Computed values

H2O adsorbed on a full inhibitor layer of butanal (bound by butanal → C4H7O* + ½ H2; 3.8 per nm²) on Ru (0001), bare (A = 1.57 nm², P = 10 Pa) was studied in transition-state theory on r2SCAN+rVV10 (remark: this method missed its lab check on layers' densities and losses; includes a rearrangement of the surface), where its log10 of the equilibrium fractional coverage of the molecular (non-dissociated) precursor state at 250 °C, ignoring its reactions equals -7.5.
P42/nmc-phase ZrO$_{2}$ whose cation sites are 6.25% Sc and whose O sites are 1.56% vacant, the vacancies compensating the dopant (polar-phase (001) in-plane lattice, ε$_{∥}$ = +1%, this phase in its lowest-energy epitaxial orientation, single quasirandom Zr$_{30}$Sc$_{2}$O$_{63}$ supercell) was studied in r2SCAN+rVV10 (remark: not checked against measurements), where its one third of the trace of the optical dielectric tensor equals 5.01.
interstitial O in amorphous InGaZnO$_{4}$ (cooling rate of 270 × 10¹² K/s) (site with a peroxide configuration at q = 0, one O bonded to two Zn (1.91, 1.98 Å), the other to Ga (1.91 Å) and Zn (2.16 Å)) was studied in DFT-r2SCAN (remark: a learned potential made the glass; not checked against measurements, and a related check on crystals missed; one site in one model), where its ε(2−/0) − E$_{v}$ equals 0.59 eV.
The ligand transfer F* + Hhfac → hfac* + HF, which hands hfac to a top Hf atom (originally bonded to 6 F) on HfF$_{4}$(100) surface (periodic surface cell, 1.52 nm² in area) was studied in r2SCAN+rVV10, where its O-Hf separation at the saddle point (bond formed in the reaction) equals 2.21 angstrom, its H-F separation at the saddle point (bond formed in the reaction) equals 1.30 angstrom, its interatomic H-O distance in the activated complex (bond cleaved by the reaction) equals 1.10 angstrom, its interatomic F-Hf distance in the activated complex (bond cleaved by the reaction) equals 2.09 angstrom and its ν$_{imag}$ of the transition state (lower bound) equals 495 cm⁻¹.
gaseous Y(SMe)3 (name: tris(methanethiolato)yttrium) was studied in B2GP-PLYP-D3(BJ)//ωB97X-D3(BJ) (remark: not checked against measurements), where its vertical ionization energy equals 8.81 eV, its adiabatic ionisation energy equals 7.94 eV, its vertical electron affinity (VEA) equals 0.82 eV, its EA (adiabatic) equals 0.98 eV and its anion vertical electron detachment energy (VEDE) equals 1.13 eV.
missing O atom near the interface of amorphous HfO$_{2}$ with amorphous InGa$_{3}$Zn$_{2}$O$_{8}$ (0.1 Å into the amorphous HfO2 from interface 2, total charge +1, reaction: H in the O vacancy → the vacancy + H on a nearby anion) was studied in r2SCAN + harmonic transition-state theory (remark: one path at one site in one model; only H's modes are counted; no tunnelling; not checked against measurements), where its forward kinetic isotope effect, k$_{H}$/k$_{D}$, at 125 °C equals 1.5 and its forward kinetic isotope effect, k$_{H}$/k$_{D}$, at 400 °C equals 1.4.
Within HISS, Zn on Si's site in β-Si3N4 in P63/m (net spin 1 μB at charge +1 and 2 μB at charge 0) (remark: the spin is unsure; this method missed its lab check) is found to have an ε(0/+) − E$_{v}$ of 0.32 eV and an E$_{c}$ − ε(0/+) of 6.30 eV.
Within B2GP-PLYP-D3(BJ)//ωB97X-D3(BJ), the gas-phase dissociative ionization e⁻ + VO(OiPr)2 → V(OiPr)2 + O⁺ + 2 e⁻ (remark: not checked against measurements) is found to have a thermochemical threshold at 0 K of 19.99 eV.